{"formula": "Ni8B3C", "sg": "P422, no. 89", "case": "under biaxial strain of +2.4% in the (110) plane", "xc": "HISS", "calculated band gap Eg [eV]": 0.00}
{"formula": "MoPt2", "sg": "Immm, no. 71", "xc": "revTPSS", "D(E) averaged from about 0.2 eV below to about 0.2 eV above EF [states/eV per atom]": 0.611, "mean Fermi speed [10⁵ m/s]": 5.347}